optB86b-vdW gives a bilayer of α-In2Se3 (fourfold side up) on α-In2Se3 (fourfold side down) in AbBcA AcBbA stacking (-1% in-plane biaxial strain, sites labeled bottom to top, uppercase for anions and lowercase for cations) (remark: not checked against measurements; a layer's own planes slip at some shifts, so it may keep its form only by symmetry; sensitive to the choice of valence shells) a ΔE vs. AbBcA BaCcB stacking of 105.82 meV per unit cell and an interlayer distance between facing atomic planes of 3.772 Å.